With HISS, we obtain for V_{O}-Si_{Hf} in monoclinic hafnium(IV) oxide (3-coordinate O site, mean O–Hf bond length 2.08 Å, spin-only moments 1 μB (charge +1) and 0 μB (charge 0), charge +1 in a higher-lying local minimum) (remark: one charge is never the lowest (negative U); such values missed their lab check) a reorganisation energy λ for q = +1, starting at the q = 0 equilibrium geometry of 1.61 eV, a mean number of phonons emitted (Huang–Rhys factor) on relaxing in charge state +1 from the charge 0 geometry of 49, an effective phonon energy ħΩ in charge state +1, along the +1/0 configuration coordinate of 29 meV, a reorganisation energy λ for q = 0, starting at the q = +1 equilibrium geometry of 1.63 eV, a mean number of phonons emitted (Huang–Rhys factor) on relaxing in charge state 0 from the charge +1 geometry of 42 and an effective phonon energy ħΩ in charge state 0, along the +1/0 configuration coordinate of 35 meV.
Calculations on V_{In}-Mo_{In} in bixbyite diindium trioxide (In sites with 6 O ligands, mean bond length 2.18 Å, and 6 O ligands, mean bond length 2.19 Å, net spin moment 1 μB when the charge is +1 and 0 μB when it is 0) with HISS (remark: one charge is never the lowest (negative U); such values missed their lab check) yield a reorganisation energy λ for q = +1, starting at the q = 0 equilibrium geometry of 1.25 eV, a mean number of phonons emitted (Huang–Rhys factor) on relaxing in charge state +1 from the charge 0 geometry of 39, an effective phonon energy ħΩ in charge state +1, along the +1/0 configuration coordinate of 29 meV, a reorganisation energy λ for q = 0, starting at the q = +1 equilibrium geometry of 1.33 eV, a mean number of phonons emitted (Huang–Rhys factor) on relaxing in charge state 0 from the charge +1 geometry of 37 and an effective phonon energy ħΩ in charge state 0, along the +1/0 configuration coordinate of 33 meV.
Calculations on the Tc_{Al} defect in wurtzite aluminium nitride (P63mc, hexagonal) (net magnetization 1 μB (q = +1), 0 μB (q = 0)) with HISS (remark: such values missed their lab check) yield a reorganisation energy λ for q = +1, starting at the q = 0 equilibrium geometry of 0.74 eV, a mean number of phonons emitted (Huang–Rhys factor) on relaxing in charge state +1 from the charge 0 geometry of 12, an effective phonon energy ħΩ in charge state +1, along the +1/0 configuration coordinate of 55 meV, a reorganisation energy λ for q = 0, starting at the q = +1 equilibrium geometry of 0.75 eV, a mean number of phonons emitted (Huang–Rhys factor) on relaxing in charge state 0 from the charge +1 geometry of 12 and an effective phonon energy ħΩ in charge state 0, along the +1/0 configuration coordinate of 54 meV.
Calculations on the W_{i} defect in alpha-aluminum(III) oxide (R-3c, rhombohedral) (net magnetization 2 μB (q = +2), 1 μB (q = +1)) with DD-r²SCAN (remark: such values missed their lab check) yield a reorganisation energy λ for q = +2, starting at the q = +1 equilibrium geometry of 1.16 eV, a mean number of phonons emitted (Huang–Rhys factor) on relaxing in charge state +2 from the charge +1 geometry of 14, an effective phonon energy ħΩ in charge state +2, along the +2/+1 configuration coordinate of 77 meV, a reorganisation energy λ for q = +1, starting at the q = +2 equilibrium geometry of 1.15 eV, a mean number of phonons emitted (Huang–Rhys factor) on relaxing in charge state +1 from the charge +2 geometry of 14 and an effective phonon energy ħΩ in charge state +1, along the +2/+1 configuration coordinate of 77 meV.
With hybrid DFT (HSE06), we obtain for the Co_{Ga} defect in monoclinic gallium sesquioxide (6-coordinate Ga site, mean Ga–O bond length 2.00 Å, spin-only moments 2 μB (charge 0) and 3 μB (charge -1), charge 0 in a higher-lying local minimum) (remark: a lower electronic state was found; such values missed their lab check) a reorganisation energy λ for q = 0, starting at the q = -1 equilibrium geometry of 1.15 eV, a mean number of phonons emitted (Huang–Rhys factor) on relaxing in charge state 0 from the charge -1 geometry of 21, an effective phonon energy ħΩ in charge state 0, along the 0/-1 configuration coordinate of 49 meV, a reorganisation energy λ for q = -1, starting at the q = 0 equilibrium geometry of 1.23 eV, a mean number of phonons emitted (Huang–Rhys factor) on relaxing in charge state -1 from the charge 0 geometry of 25 and an effective phonon energy ħΩ in charge state -1, along the 0/-1 configuration coordinate of 44 meV.
With hybrid DFT (HSE06), we obtain for a defect pair of the Si vacancy and vanadium substituting for Si in 4H-carborundum (hk configuration on Si sites, total magnetic moment 2 μ_B for q = -1 and 1 μ_B for q = -2) (remark: the spin is unsure; such values missed their lab check) a reorganisation energy λ for q = -1, starting at the q = -2 equilibrium geometry of 0.37 eV, a mean number of phonons emitted (Huang–Rhys factor) on relaxing in charge state -1 from the charge -2 geometry of 8.1, an effective phonon energy ħΩ in charge state -1, along the -1/-2 configuration coordinate of 38 meV, a reorganisation energy λ for q = -2, starting at the q = -1 equilibrium geometry of 0.39 eV, a mean number of phonons emitted (Huang–Rhys factor) on relaxing in charge state -2 from the charge -1 geometry of 7.9 and an effective phonon energy ħΩ in charge state -2, along the -1/-2 configuration coordinate of 43 meV.
With DFT (r2SCAN), we obtain for Cd on Ga's site next to a vacancy of Ga in wurtzite GaN (P63mc) (net spin 3 μB at charge -1 and 2 μB at charge -2) (remark: the spin is unsure; the pair isn't bound at some charges; such values missed their lab check) a reorganisation energy λ for q = -1, starting at the q = -2 equilibrium geometry of 0.36 eV, a mean number of phonons emitted (Huang–Rhys factor) on relaxing in charge state -1 from the charge -2 geometry of 8.4, an effective phonon energy ħΩ in charge state -1, along the -1/-2 configuration coordinate of 31 meV, a reorganisation energy λ for q = -2, starting at the q = -1 equilibrium geometry of 0.35 eV, a mean number of phonons emitted (Huang–Rhys factor) on relaxing in charge state -2 from the charge -1 geometry of 7.6 and an effective phonon energy ħΩ in charge state -2, along the -1/-2 configuration coordinate of 34 meV.
Calculations on F_{O}-C_{O} in α-quartz silicon(IV) oxide (P3221, trigonal) (net magnetization 0 μB (q = +3), 1 μB (q = +2)) with DFT (r2SCAN) (remark: one charge is never the lowest (negative U); the pair isn't bound at some charges; an unsure charge correction; such values missed their lab check) yield a reorganisation energy λ for q = +3, starting at the q = +2 equilibrium geometry of 1.46 eV, a mean number of phonons emitted (Huang–Rhys factor) on relaxing in charge state +3 from the charge +2 geometry of 25, an effective phonon energy ħΩ in charge state +3, along the +3/+2 configuration coordinate of 51 meV, a reorganisation energy λ for q = +2, starting at the q = +3 equilibrium geometry of 1.55 eV, a mean number of phonons emitted (Huang–Rhys factor) on relaxing in charge state +2 from the charge +3 geometry of 26 and an effective phonon energy ħΩ in charge state +2, along the +3/+2 configuration coordinate of 52 meV.
Calculations on Ce on Si's site in beta-Si3N4 (P63/m) with hybrid DFT (HSE06) (remark: not checked against measurements) yield a Franck-Condon shift d_FC for capture of a hole by a center of charge -1 of 1.80 eV, an emission maximum assuming radiative hole capture by a center of charge -1 of 1.31 eV and an emission linewidth at 300 K for hole capture by the -1 charge state of 0.80 eV.
Calculations on Te_{Si}-Te_{Si} in elemental silicon-I (net magnetization 0 μB (q = +2), 1 μB (q = +1)) with DFT (r2SCAN) (remark: it has rearranged away from the named sites; depends on the cell's size; such values missed their lab check) yield a reorganisation energy λ for q = +2, starting at the q = +1 equilibrium geometry of 0.03 eV, a mean number of phonons emitted (Huang–Rhys factor) on relaxing in charge state +2 from the charge +1 geometry of 2.0, an effective phonon energy ħΩ in charge state +2, along the +2/+1 configuration coordinate of 15 meV, a reorganisation energy λ for q = +1, starting at the q = +2 equilibrium geometry of 0.03 eV, a mean number of phonons emitted (Huang–Rhys factor) on relaxing in charge state +1 from the charge +2 geometry of 1.9 and an effective phonon energy ħΩ in charge state +1, along the +2/+1 configuration coordinate of 14 meV.
Calculations on the V_{O} defect in cassiterite (tin(IV) oxide) (net magnetization 0 μB (q = +2), 1 μB (q = +1)) with HISS (remark: such values missed their lab check) yield a reorganisation energy λ for q = +2, starting at the q = +1 equilibrium geometry of 1.10 eV, a mean number of phonons emitted (Huang–Rhys factor) on relaxing in charge state +2 from the charge +1 geometry of 35, an effective phonon energy ħΩ in charge state +2, along the +2/+1 configuration coordinate of 26 meV, an effective phonon energy ħΩ in charge state +1, along the +2/+1 configuration coordinate of 25 meV and an emission linewidth at 0 K for hole capture by the +1 charge state of 0.50 eV.
With HISS, we obtain for the N_{i} defect in m-zirconium(IV) oxide (net magnetization 1 μB (q = +2), 0 μB (q = +1)) (remark: such values missed their lab check) a reorganisation energy λ for q = +2, starting at the q = +1 equilibrium geometry of 1.97 eV, a mean number of phonons emitted (Huang–Rhys factor) on relaxing in charge state +2 from the charge +1 geometry of 48, an effective phonon energy ħΩ in charge state +2, along the +2/+1 configuration coordinate of 38 meV, a reorganisation energy λ for q = +1, starting at the q = +2 equilibrium geometry of 2.13 eV, a mean number of phonons emitted (Huang–Rhys factor) on relaxing in charge state +1 from the charge +2 geometry of 34 and an effective phonon energy ħΩ in charge state +1, along the +2/+1 configuration coordinate of 60 meV.
With HISS, we obtain for the Si_{Y} defect in cubic yttrium sesquioxide (Ia-3, cubic) (Y sublattice position coordinated by 6 O atoms, mean separation 2.28 Å, total spin magnetization 1 μB (charge state +2), 0 μB (charge state +1)) (remark: such values missed their lab check) a reorganisation energy λ for q = +2, starting at the q = +1 equilibrium geometry of 1.37 eV, a mean number of phonons emitted (Huang–Rhys factor) on relaxing in charge state +2 from the charge +1 geometry of 37, an effective phonon energy ħΩ in charge state +2, along the +2/+1 configuration coordinate of 33 meV, a reorganisation energy λ for q = +1, starting at the q = +2 equilibrium geometry of 1.43 eV, a mean number of phonons emitted (Huang–Rhys factor) on relaxing in charge state +1 from the charge +2 geometry of 36 and an effective phonon energy ħΩ in charge state +1, along the +2/+1 configuration coordinate of 36 meV.